Relaxed structures from a DFT study of these cases:
- the sublimation Zr2(C7H17N2O)2(OEt)6(s) → Zr2(C7H17N2O)2(OEt)6(g) (C7H17N2O has SMILES CN(C)CC([O-])CN(C)C); molecular crystal, hypothetical packing copied from the Ti analogue, an ordered model of a disordered crystal
- the sublimation 1/2 Zr2(C7H17N2O)2(OEt)6(s) → ZrC13H32N2O4(g) (C7H17N2O has SMILES CN(C)CC([O-])CN(C)C); molecular crystal, hypothetical packing copied from the Ti analogue, an ordered model of a disordered crystal
- solid Zr2(C7H17N2O)2(OEt)6 (C7H17N2O has SMILES CN(C)CC([O-])CN(C)C); molecular crystal, hypothetical packing copied from the Ti analogue, an ordered model of a disordered crystal
- gaseous Zr2(C7H17N2O)2(OEt)6 (C7H17N2O has SMILES CN(C)CC([O-])CN(C)C); hypothetical packing copied from the Ti analogue, an ordered model of a disordered crystal
- gaseous ZrC13H32N2O4, the monomer of Zr2(C7H17N2O)2(OEt)6 (C7H17N2O has SMILES CN(C)CC([O-])CN(C)C); hypothetical packing copied from the Ti analogue, an ordered model of a disordered crystal

They can include metastable forms, forms that only their symmetry keeps from distorting, and reference structures, such as a clean host or a free molecule. Many lattices were held, and may come from another functional.

The crystal (ZrC13H32N2O4), relaxed in rev-vdW-DF2 with the lattice free:
{"group": "P-1", "cell": {"a": 9.185, "b": 12.749, "c": 16.645, "alpha": 71.72, "beta": 76.67, "gamma": 82.39}, "sites": [["C", "2i", 0.0322, 0.8365, 0.537], ["C", "2i", 0.0726, 0.9464, 0.802], ["C", "2i", 0.0918, 0.8213, 0.8163], ["C", "2i", 0.0961, 0.7257, 0.5881], ["C", "2i", 0.147, 0.7571, 0.1062], ["C", "2i", 0.1548, 0.4105, 0.1962], ["C", "2i", 0.1628, 0.8804, 0.0619], ["C", "2i", 0.1649, 0.5944, 0.3931], ["C", "2i", 0.1716, 0.1241, 0.7324], ["C", "2i", 0.1794, 0.0007, 0.649], ["C", "2i", 0.2024, 0.4095, 0.6898], ["C", "2i", 0.2104, 0.4415, 0.0989], ["C", "2i", 0.231, 0.4306, 0.5927], ["C", "2i", 0.2418, 0.5957, 0.8126], ["C", "2i", 0.2476, 0.7752, 0.8342], ["C", "2i", 0.2893, 0.1161, 0.2301], ["C", "2i", 0.2912, 0.2395, 0.9255], ["C", "2i", 0.2929, 0.7634, 0.3249], ["C", "2i", 0.3549, 0.2541, 0.4282], ["C", "2i", 0.3898, 0.6156, 0.9072], ["C", "2i", 0.4076, 0.5881, 0.3035], ["C", "2i", 0.4084, 0.9434, 0.3008], ["C", "2i", 0.4372, 0.1422, 0.4287], ["C", "2i", 0.4377, 0.8187, 0.3135], ["C", "2i", 0.4378, 0.2589, 0.9449], ["C", "2i", 0.4432, 0.0078, 0.1448], ["H", "2i", 0.0012, 0.8292, 0.4789], ["H", "2i", 0.0121, 0.6625, 0.6074], ["H", "2i", 0.0425, 0.0238, 0.2101], ["H", "2i", 0.0447, 0.7449, 0.1581], ["H", "2i", 0.0603, 0.1648, 0.7194], ["H", "2i", 0.0638, 0.9175, 0.0336], ["H", "2i", 0.0658, 0.028, 0.6335], ["H", "2i", 0.0689, 0.1339, 0.4236], ["H", "2i", 0.0747, 0.8029, 0.7583], ["H", "2i", 0.0796, 0.9605, 0.8632], ["H", "2i", 0.0825, 0.4788, 0.2147], ["H", "2i", 0.0859, 0.3876, 0.7194], ["H", "2i", 0.092, 0.3354, 0.2196], ["H", "2i", 0.0924, 0.6307, 0.4414], ["H", "2i", 0.1105, 0.6112, 0.337], ["H", "2i", 0.1158, 0.8992, 0.5163], ["H", "2i", 0.1182, 0.7331, 0.6489], ["H", "2i", 0.1374, 0.6215, 0.7885], ["H", "2i", 0.1465, 0.4937, 0.5658], ["H", "2i", 0.173, 0.9235, 0.1081], ["H", "2i", 0.18, 0.5042, 0.4212], ["H", "2i", 0.1817, 0.1296, 0.7957], ["H", "2i", 0.2036, 0.7966, 0.369], ["H", "2i", 0.2063, 0.9152, 0.6457], ["H", "2i", 0.2064, 0.1127, 0.2903], ["H", "2i", 0.22, 0.3541, 0.5772], ["H", "2i", 0.2206, 0.4842, 0.7049], ["H", "2i", 0.2348, 0.1603, 0.1752], ["H", "2i", 0.2436, 0.7211, 0.1378], ["H", "2i", 0.2438, 0.5058, 0.8445], ["H", "2i", 0.2508, 0.1583, 0.9685], ["H", "2i", 0.2512, 0.3939, 0.2287], ["H", "2i", 0.2562, 0.7812, 0.2627], ["H", "2i", 0.2571, 0.2433, 0.483], ["H", "2i", 0.2606, 0.1699, 0.6822], ["H", "2i", 0.2619, 0.0534, 0.599], ["H", "2i", 0.2628, 0.8941, 0.0093], ["H", "2i", 0.2738, 0.8126, 0.8803], ["H", "2i", 0.2765, 0.3405, 0.7198], ["H", "2i", 0.2773, 0.3709, 0.0806], ["H", "2i", 0.283, 0.5114, 0.0787], ["H", "2i", 0.3097, 0.2905, 0.3682], ["H", "2i", 0.3098, 0.2357, 0.8582], ["H", "2i", 0.3303, 0.9532, 0.3598], ["H", "2i", 0.3357, 0.7957, 0.7746], ["H", "2i", 0.3382, 0.6148, 0.7571], ["H", "2i", 0.3525, 0.5987, 0.2484], ["H", "2i", 0.3606, 0.0828, 0.4281], ["H", "2i", 0.3834, 0.1645, 0.2286], ["H", "2i", 0.3869, 0.0531, 0.091], ["H", "2i", 0.3941, 0.6542, 0.9571], ["H", "2i", 0.3942, 0.5251, 0.935], ["H", "2i", 0.4219, 0.2577, 0.0129], ["H", "2i", 0.426, 0.4992, 0.3359], ["H", "2i", 0.453, 0.9503, 0.8628], ["H", "2i", 0.4712, 0.8497, 0.6284], ["H", "2i", 0.4746, 0.8058, 0.0661], ["H", "2i", 0.4772, 0.9238, 0.1396], ["H", "2i", 0.4779, 0.3399, 0.9034], ["H", "2i", 0.48, 0.1954, 0.7432], ["H", "2i", 0.4836, 0.3753, 0.7214], ["H", "2i", 0.484, 0.0222, 0.7028], ["H", "2i", 0.4857, 0.1082, 0.487], ["H", "2i", 0.4879, 0.638, 0.8535], ["N", "2i", 0.1871, 0.0085, 0.7334], ["N", "2i", 0.2491, 0.6538, 0.8756], ["N", "2i", 0.3124, 0.6421, 0.3658], ["N", "2i", 0.3401, 0.0039, 0.2266], ["O", "2i", 0.0175, 0.2299, 0.112], ["O", "2i", 0.0895, 0.4737, 0.0526], ["O", "2i", 0.1393, 0.7007, 0.0471], ["O", "2i", 0.1812, 0.3247, 0.9365], ["O", "2i", 0.2293, 0.6904, 0.5403], ["O", "2i", 0.3775, 0.4694, 0.5515], ["O", "2i", 0.4503, 0.3281, 0.4342], ["O", "2i", 0.4992, 0.771, 0.3882], ["Zr", "2i", 0.0123, 0.6418, 0.9919], ["Zr", "2i", 0.4327, 0.6404, 0.4909]]}

A free molecule (26 C, 64 H, 4 N, 8 O and 2 Zr atoms), relaxed in rev-vdW-DF2:
104
pbc="F F F"
H -3.822 5.245 -5.28
H -2.518 6.019 -4.321
H -4.212 6.535 -4.096
H -5.457 3.728 -3.991
H -5.743 5.161 -2.95
H -5.237 3.623 -2.215
H 3.822 -5.245 5.28
H 2.518 -6.019 4.321
H 4.212 -6.535 4.096
H 5.457 -3.728 3.991
H 5.743 -5.161 2.95
H 5.237 -3.623 2.215
H 1.478 4.226 -3.595
H 2.287 5.623 -2.823
H 0.557 5.303 -2.511
H 2.285 -1.469 -4.224
H 1.549 -1.002 -5.783
H 0.541 -1.734 -4.505
H -2.285 1.469 4.224
H -1.549 1.002 5.783
H -0.541 1.734 4.505
H -1.478 -4.226 3.595
H -2.287 -5.623 2.823
H -0.557 -5.303 2.511
H 3.398 0.183 1.732
H 3.748 1.911 1.984
H 3.549 1.289 0.323
H -3.398 -0.183 -1.732
H -3.748 -1.911 -1.984
H -3.549 -1.289 -0.323
H 2.916 3.505 -1.652
H 1.978 4.564 -0.57
H 1.92 1.023 -4.36
H 0.177 0.753 -4.631
H -1.92 -1.023 4.36
H -0.177 -0.753 4.631
H -2.916 -3.505 1.652
H -1.978 -4.564 0.57
H -1.8 3.963 -3.613
H -3.106 2.93 -4.259
H 1.8 -3.963 3.613
H 3.106 -2.93 4.259
H 1.344 1.368 2.479
H 1.532 2.554 1.154
H -1.344 -1.368 -2.479
H -1.532 -2.554 -1.154
H -3.635 2.153 -1.971
H 3.635 -2.153 1.971
H -2.323 1.121 1.493
H -3.249 1.161 -0.031
H -3.534 2.425 1.209
H -0.271 4.019 0.749
H -0.707 2.777 1.969
H -1.84 4.121 1.622
H 2.323 -1.121 -1.493
H 3.249 -1.161 0.031
H 3.534 -2.425 -1.209
H 0.271 -4.019 -0.749
H 0.707 -2.777 -1.969
H 1.84 -4.121 -1.622
H -1.481 4.201 -1.217
H -3.128 4.075 -0.529
H 1.481 -4.201 1.217
H 3.128 -4.075 0.529
O 0.971 2.922 -1.306
O 0.867 0.29 -2.743
O -0.867 -0.29 2.743
O -0.971 -2.922 1.306
O -1.674 1.704 -2.403
O 1.674 -1.704 2.403
N -3.713 4.699 -3.206
N 3.713 -4.699 3.206
O 0.918 0.666 0.576
O -0.918 -0.666 -0.576
C -3.56 5.668 -4.281
C -5.102 4.278 -3.087
C 3.56 -5.668 4.281
C 5.102 -4.278 3.087
C 1.538 4.829 -2.676
C 1.382 -1.049 -4.695
C -1.382 1.049 4.695
C -1.538 -4.829 2.676
C 3.188 1.195 1.36
C -3.188 -1.195 -1.36
C 1.911 3.945 -1.491
C 1.078 0.336 -4.138
C -1.078 -0.336 4.138
C -1.911 -3.945 1.491
C -2.806 3.568 -3.392
C 2.806 -3.568 3.392
C 1.703 1.504 1.442
C -1.703 -1.504 -1.442
C -2.668 2.669 -2.157
C 2.668 -2.669 2.157
C -2.767 1.779 0.733
C -1.094 3.431 1.177
C 2.767 -1.779 -0.733
C 1.094 -3.431 -1.177
C -2.273 3.491 -0.925
C 2.273 -3.491 0.925
N -1.708 2.608 0.122
N 1.708 -2.608 -0.122
Zr -0.06 1.244 -1.28
Zr 0.06 -1.244 1.28

A free molecule (26 C, 64 H, 4 N, 8 O and 2 Zr atoms), relaxed in rev-vdW-DF2:
104
pbc="F F F"
H 3.065 5.126 5.973
H 2.966 6.009 4.414
H 4.56 5.671 5.145
H 4.021 2.74 5.891
H 5.455 3.495 5.12
H 4.616 2.156 4.304
H -2.879 -5.907 -4.959
H -2.817 -6.236 -3.196
H -4.392 -6.175 -4.035
H -3.852 -3.635 -5.676
H -5.302 -4.112 -4.731
H -4.481 -2.574 -4.375
H -2.116 3.768 -1.601
H -2.185 5.552 -1.519
H -2.433 4.576 -0.042
H -1.71 3.004 3.81
H -3.23 3.925 3.585
H -1.817 4.24 2.534
H 1.552 -4.046 -2.757
H 3.305 -4.335 -2.968
H 2.593 -4.307 -1.329
H -0.126 -5.589 -1.011
H -0.336 -6.491 0.518
H -1.66 -5.467 -0.105
H 1.93 0.617 -3.177
H 0.868 1.341 -4.417
H 0.476 -0.26 -3.722
H 1.011 -1.991 3.958
H 1.762 -2.152 2.345
H 1.857 -0.6 3.238
H 0.187 4.799 -1.655
H -0.124 5.574 -0.084
H -3.469 1.635 2.619
H -3.539 2.858 1.327
H 2.766 -1.907 -3.26
H 3.807 -2.154 -1.833
H 1.09 -4.472 0.888
H -0.439 -4.34 1.792
H 1.687 4.33 3.527
H 1.793 3.122 4.838
H -1.573 -4.348 -2.872
H -1.649 -3.616 -4.501
H 0.427 2.463 -2.265
H -0.993 1.525 -2.77
H -0.595 -0.279 3.013
H -0.757 -1.89 2.256
H 2.829 1.507 3.268
H -2.693 -1.587 -3.547
H 2.959 -0.022 -0.227
H 2.987 0.167 1.539
H 4.369 0.775 0.569
H 2.44 3.5 -0.96
H 2.737 1.872 -1.645
H 4.075 2.754 -0.845
H -2.622 0.203 -2.222
H -4.151 0.02 -1.301
H -2.744 0.864 -0.561
H -2.712 -2.356 1.108
H -2.757 -0.572 1.32
H -4.196 -1.439 0.675
H 2.56 3.855 1.314
H 4.054 2.934 1.667
H -2.698 -3.294 -1.001
H -4.063 -2.358 -1.68
O 0.07 3.529 -0.036
O -1.796 1.761 1.428
O 1.839 -1.713 -1.433
O -0.287 -3.149 0.115
O 0.958 2.036 2.592
O -0.881 -1.9 -2.625
N 3.636 4.027 4.218
N -3.502 -4.307 -3.669
O 0.068 0.754 -1.159
O 0.126 -0.441 1.074
C 3.55 5.266 4.978
C 4.467 3.055 4.918
C -3.389 -5.724 -3.984
C -4.319 -3.623 -4.662
C -1.866 4.645 -0.982
C -2.38 3.456 3.064
C 2.548 -3.851 -2.33
C -0.566 -5.548 -0.003
C 0.883 0.736 -3.494
C 1.217 -1.465 3.012
C -0.367 4.684 -0.7
C -2.868 2.397 2.082
C 2.795 -2.35 -2.244
C -0.008 -4.357 0.769
C 2.304 3.504 3.921
C -2.183 -3.698 -3.523
C 0.056 1.437 -2.425
C -0.087 -1.022 2.371
C 2.291 2.393 2.866
C -2.206 -2.314 -2.862
C 3.268 0.642 0.593
C 2.984 2.556 -0.823
C -3.045 0.04 -1.222
C -3.087 -1.411 0.692
C 2.953 2.855 1.567
C -2.964 -2.365 -1.528
N 2.587 1.945 0.455
N -2.547 -1.234 -0.667
Zr 0.076 1.739 0.8
Zr -0.02 -1.449 -0.848

A free molecule (13 C, 32 H, 2 N, 4 O and 1 Zr atoms), relaxed in rev-vdW-DF2:
52
pbc="F F F"
H -3.669 -3.29 2.947
H -4.276 -2.006 1.851
H -4.565 -1.884 3.608
H -1.737 -2.651 4.518
H -2.811 -1.326 5.078
H -1.181 -0.947 4.474
H -2.62 -1.009 -2.32
H -3.704 0.126 -3.175
H -3.335 0.372 -1.445
H 3.769 -1.078 -3.541
H 4.125 -2.829 -3.547
H 4.169 -1.911 -2.014
H 2.829 1.621 -3.377
H 4.213 2.733 -3.176
H 2.588 3.216 -2.612
H -1.313 0.583 -3.768
H -2.02 1.963 -2.892
H 1.655 -2.433 -3.725
H 2.056 -3.27 -2.203
H 4.279 0.911 -1.451
H 4.06 2.506 -0.689
H -2.179 -1.751 0.974
H -1.23 -2.786 2.076
H 0.142 -0.834 2.738
H 1.926 2.339 1.571
H 1.607 0.755 2.31
H 0.777 2.212 2.957
H -1.284 2.653 -0.078
H 0.325 3.387 0.164
H -0.863 3.389 1.513
H -1.847 0.654 0.938
H -1.382 1.084 2.609
O -0.7 0.815 -1.812
O 1.546 -1.289 -2.022
O 2.388 1.307 -0.717
O 0.3 -1.114 0.706
N -2.61 -1.422 2.992
C -3.837 -2.192 2.842
C -2.055 -1.598 4.327
C -2.916 0.047 -2.41
C 3.647 -2.016 -2.978
C 3.285 2.369 -2.708
C -1.713 0.903 -2.786
C 2.17 -2.315 -2.752
C 3.57 1.756 -1.343
C -1.65 -1.761 1.943
C -0.487 -0.77 1.825
C 1.153 1.717 2.039
C -0.477 2.812 0.649
C -1.007 0.664 1.654
N 0.059 1.509 1.074
Zr 0.833 0.079 -0.835

A free molecule (13 C, 32 H, 2 N, 4 O and 1 Zr atoms), relaxed in rev-vdW-DF2:
52
pbc="F F F"
H -0.065 -4.436 4.098
H -0.189 -4.837 2.354
H -1.552 -5.198 3.448
H -2.679 -1.778 3.778
H -1.549 -2.522 4.954
H -2.916 -3.468 4.279
H 2.272 0.587 -3.583
H 2.937 -0.931 -4.251
H 3.228 -0.499 -2.54
H 3.372 3.455 -1.407
H 4.728 3.676 -0.266
H 3.043 3.861 0.3
H 1.176 3.089 -2.99
H 0.296 4.609 -3.318
H -0.54 3.037 -3.48
H 0.485 -1.172 -3.782
H 1.444 -2.268 -2.756
H 4.329 1.239 -0.695
H 4.006 1.644 1.01
H 0.537 4.232 -0.847
H -1.176 4.209 -1.336
H 0.357 -2.684 1.809
H 0.321 -1.916 3.42
H -1.459 -0.374 2.649
H -2.772 1.833 -0.164
H -2.208 1.285 1.429
H -3.705 0.575 0.731
H -1.878 -1.182 -1.957
H -2.521 0.479 -2.096
H -3.523 -0.799 -1.328
H -1.231 -2.045 0.085
H -2.727 -1.67 0.99
O 0.63 -0.641 -1.8
O 2.35 1.295 -0.151
O -0.368 2.375 -0.874
O 0.215 -0.125 1.481
N -1.343 -3.175 2.921
C -0.756 -4.472 3.223
C -2.156 -2.71 4.037
C 2.49 -0.468 -3.356
C 3.702 3.289 -0.371
C 0.203 3.597 -2.891
C 1.218 -1.202 -2.951
C 3.651 1.805 -0.026
C -0.216 3.662 -1.428
C -0.311 -2.209 2.548
C -0.862 -0.934 1.899
C -2.693 0.962 0.498
C -2.491 -0.419 -1.461
C -1.738 -1.27 0.686
N -1.88 -0.071 -0.169
Zr 0.513 0.68 -0.349

A free molecule (13 C, 32 H, 2 N, 4 O and 1 Zr atoms), relaxed in rev-vdW-DF2:
52
pbc="F F F"
H -0.687 -4.335 -0.221
H 0.677 -3.343 0.417
H 0.128 -3.117 -1.262
H -2.813 -3.203 -0.764
H -1.903 -1.984 -1.73
H -2.978 -1.445 -0.432
H -0.193 3.02 -1.54
H -0.281 2.933 -3.325
H 0.945 1.984 -2.435
H 1.413 -1.578 -3.161
H 3.152 -1.608 -3.578
H 2.39 -0.097 -3.002
H 4.014 1.06 0.531
H 4.487 2.654 -0.132
H 3.448 1.555 -1.085
H -2.112 1.573 -2.319
H -0.965 0.529 -3.191
H 2.791 -2.668 -1.341
H 3.74 -1.172 -1.172
H 2.679 2.939 1.564
H 2.095 3.404 -0.053
H -1.03 -3.405 2.008
H -2.648 -2.749 1.662
H -1.279 -1.583 3.54
H -0.173 2.577 2.608
H -0.133 1.006 3.45
H -1.563 2.089 3.648
H -2.699 1.588 0.185
H -1.654 2.914 0.761
H -3.079 2.425 1.737
H -2.834 -0.356 1.334
H -2.808 0.106 3.049
O -0.882 0.421 -1.136
O 1.786 -1.062 -0.546
O 1.378 1.62 0.675
O 0.133 -0.969 2.163
N -1.139 -2.286 0.206
C -0.204 -3.335 -0.237
C -2.274 -2.234 -0.726
C -0.094 2.35 -2.408
C 2.406 -1.191 -2.882
C 3.67 1.917 -0.07
C -1.071 1.184 -2.301
C 2.738 -1.564 -1.441
C 2.43 2.542 0.559
C -1.566 -2.528 1.613
C -1.193 -1.307 2.469
C -0.784 1.729 2.945
C -2.266 2.057 1.078
C -2.163 -0.108 2.171
N -1.406 1.09 1.771
Zr 0.374 -0.036 0.346
